PBEsol on HSE06 geometries run on elemental silicon (Si), gallium-boron pair (GaSi–BSi), charge -1, spin 1/2, about C3v symmetry, nucleus: Si with 4 Si at 2.36 to 2.37 Å, 5.77 Å from the atom with the most spin, mean of 3 alike (remark: probably depends on the cell's size; the isotropic part lacks core polarization) finished: isotropic HFCC of ²⁹Si = -2.50 MHz, ²⁹Si dipolar hyperfine coupling T (A∥ = a_iso + 2T) = -1.22 MHz
PBEsol on HSE06 geometries run on zinc-blende carborundum, hydrogen-vacancy pair (H(i)–V(C)), 3C polytype, charge 0, spin 1/2, about C2v symmetry, nucleus: Si with 3 C at 1.88 to 1.97 Å, 3.18 Å from the atom with the most spin, mean of 2 alike (remark: another electronic state than HSE06's; the isotropic part lacks core polarization) finished: isotropic HFCC of ²⁹Si = -0.30 MHz, ²⁹Si dipolar hyperfine coupling T (A∥ = a_iso + 2T) = -1.14 MHz
hybrid DFT (HSE06) run on α-quartz silicon(IV) oxide, oxygen-zirconium pair (O(i)–Zr(Si)), charge +2, spin 1, about C1 symmetry, nucleus: Si with 4 O at 1.56 to 1.91 Å, 2.76 Å from the atom with the most spin (remark: the isotropic part lacks core polarization) finished: isotropic HFCC of ²⁹Si = -10.6 MHz, ²⁹Si dipolar hyperfine coupling T (A∥ = a_iso + 2T) = -2.76 MHz
hybrid DFT (HSE06) run on β-trisilicon tetranitride, hydrogen-silicon pair (H(i)–Si(N)), charge +1, spin 1/2, on the N site with 3 Si at a mean 1.74 Å, about Cs symmetry, nucleus: Si with 4 N at 1.68 to 1.97 Å and 1 Si at 2.36 Å, 2.36 Å from the atom with the most spin (remark: this charge is never the stable one; the isotropic part lacks core polarization) finished: isotropic HFCC of ²⁹Si = 8.47 MHz, ²⁹Si dipolar hyperfine coupling T (A∥ = a_iso + 2T) = -13.9 MHz
DD-PBE0 on HSE06 geometries run on Si2N2O (Cmc21), N on O's site next to a vacancy of O, charge 0, spin 1/2, about Cs symmetry, nucleus: Si with 1 O at 1.62 Å and 3 N at 1.72 to 1.73 Å, 3.85 Å from the atom with the most spin, mean of 2 alike (remark: the isotropic part lacks core polarization) finished: isotropic HFCC of ²⁹Si = 1.27 MHz, ²⁹Si dipolar hyperfine coupling T (A∥ = a_iso + 2T) = -0.30 MHz